Computed values

PBEsol+DMFT run on CuPtFe (Imm2, no. 44), (100) surface, film 4.0 angstroms in thickness finished: largest long-lived d-shell local moment in the paramagnetic state = 2.887 μB, largest unscreened (instantaneous) d-shell local moment = 2.991 μB
PBEsol+DMFT run on RhO2 (Pa-3, no. 205) finished: largest long-lived d-shell local moment in the paramagnetic state = 0.218 μB, largest unscreened (instantaneous) d-shell local moment = 1.361 μB, quasi-particle mass in units of the bare band mass = 1.196
PBEsol+DMFT run on Co8Ta3Ti (P-4m2, no. 115), Ti_Ta^0 (next to 12 Co and 4 Ta), supercell of 24 atoms finished: largest long-lived d-shell local moment in the paramagnetic state = 0.294 μB, largest unscreened (instantaneous) d-shell local moment = 1.623 μB
PBEsol+DMFT run on RhSbS (P2_13, no. 198), Cl_S, 25% Cl substitution finished: largest long-lived d-shell local moment in the paramagnetic state = 0.098 μB, largest unscreened (instantaneous) d-shell local moment = 1.166 μB
PBEsol+DMFT run on Fe (P6/mmm), (11-20) surface, 9.5 Å film finished: largest long-lived d-shell local moment in the paramagnetic state = 1.603 μB, largest unscreened (instantaneous) d-shell local moment = 2.323 μB, quasi-particle mass in units of the bare band mass = 2.652
PBEsol+DMFT run on Ni9PtCo2 (P4/mmm, no. 123), Cu_Ni (site 1 of 4), 11.1% Cu substitution finished: largest long-lived d-shell local moment in the paramagnetic state = 1.390 μB, largest unscreened (instantaneous) d-shell local moment = 1.777 μB
PBEsol+DMFT run on GaMn4V3 (Pmmm, no. 47), Hg_Ga, 1 out of 4 finished: largest long-lived d-shell local moment in the paramagnetic state = 1.418 μB, largest unscreened (instantaneous) d-shell local moment = 2.449 μB
PBEsol+DMFT run on InPd2Zr3 (P4/mmm, no. 123), (110) surface, film 4.4 angstroms in thickness finished: largest long-lived d-shell local moment in the paramagnetic state = 0.013 μB, largest unscreened (instantaneous) d-shell local moment = 0.818 μB, quasi-particle mass in units of the bare band mass = 1.004
PBEsol+DMFT run on infinite-layer NiLaO2, Al_Ni, 1 out of 8 finished: largest long-lived d-shell local moment in the paramagnetic state = 0.921 μB, largest unscreened (instantaneous) d-shell local moment = 1.144 μB
PBEsol+DMFT run on InTi3O (Cmcm, no. 63) finished: largest long-lived d-shell local moment in the paramagnetic state = 0.244 μB, largest unscreened (instantaneous) d-shell local moment = 1.651 μB, quasi-particle mass in units of the bare band mass = 1.311
PBEsol+DMFT run on Hf3Cr2N5 (I4/mmm) finished: largest long-lived d-shell local moment in the paramagnetic state = 2.979 μB, largest unscreened (instantaneous) d-shell local moment = 3.266 μB
PBEsol+DMFT run on InRh4NbMg2 (P4/mmm, no. 123), Pt_Rh, 1 out of 16 finished: largest long-lived d-shell local moment in the paramagnetic state = 0.079 μB, largest unscreened (instantaneous) d-shell local moment = 1.696 μB
PBEsol+DMFT run on PtFe4 (I4/m, no. 87) finished: largest long-lived d-shell local moment in the paramagnetic state = 2.281 μB, largest unscreened (instantaneous) d-shell local moment = 2.614 μB
PBEsol+DMFT run on Al2CoFe (P4/mmm, no. 123), V_Al^0, biaxial ε_∥ = +2.25% on (001), 32 atoms/cell finished: largest long-lived d-shell local moment in the paramagnetic state = 1.307 μB, largest unscreened (instantaneous) d-shell local moment = 2.046 μB
PBEsol+DMFT run on V2Cr2Al5 (Immm) finished: largest long-lived d-shell local moment in the paramagnetic state = 1.158 μB, largest unscreened (instantaneous) d-shell local moment = 2.335 μB, quasi-particle mass in units of the bare band mass = 1.917
PBEsol+DMFT run on NiPtFe (P4mm, no. 99) finished: largest long-lived d-shell local moment in the paramagnetic state = 2.483 μB, largest unscreened (instantaneous) d-shell local moment = 2.747 μB
PBEsol+DMFT run on ZnPt2RhO6 (Cmmm, no. 65), Se_O (4-fold site), 1 out of 18 finished: largest long-lived d-shell local moment in the paramagnetic state = 0.624 μB, largest unscreened (instantaneous) d-shell local moment = 1.397 μB
PBEsol+DMFT run on GaPtV (I4mm, no. 107) finished: largest long-lived d-shell local moment in the paramagnetic state = 0.439 μB, largest unscreened (instantaneous) d-shell local moment = 1.932 μB, quasi-particle mass in units of the bare band mass = 1.405
PBEsol+DMFT run on HgFeC4N4S4 (I-4), Se substituting for S, 1 in 8 finished: largest long-lived d-shell local moment in the paramagnetic state = 3.646 μB, largest unscreened (instantaneous) d-shell local moment = 3.709 μB
PBEsol+DMFT run on Co2Fe2Mn (P3m1, no. 156), Al_Co (site 4 of 4), 6.25% Al substitution finished: largest long-lived d-shell local moment in the paramagnetic state = 0.787 μB, largest unscreened (instantaneous) d-shell local moment = 2.158 μB
PBEsol+DMFT run on Na2MnSiSe4 (P-4), neutral Na vacancy (site 1 of 3), 32-atom cell finished: largest long-lived d-shell local moment in the paramagnetic state = 4.805 μB, largest unscreened (instantaneous) d-shell local moment = 4.826 μB
PBEsol+DMFT run on FeCo3 (P-3m1), Ru substituting for Fe, 12.5% Ru finished: largest long-lived d-shell local moment in the paramagnetic state = 0.648 μB, largest unscreened (instantaneous) d-shell local moment = 1.912 μB
PBEsol+DMFT run on MoFe4Pt (F-43m), neutral Fe-on-Pt antisite, 24-atom cell finished: largest long-lived d-shell local moment in the paramagnetic state = 2.464 μB, largest unscreened (instantaneous) d-shell local moment = 2.747 μB
PBEsol+DMFT run on Ni4SrO8 (R-3m, no. 166), N_O (site 2 of 2), 1 out of 16 finished: largest long-lived d-shell local moment in the paramagnetic state = 1.659 μB, largest unscreened (instantaneous) d-shell local moment = 1.760 μB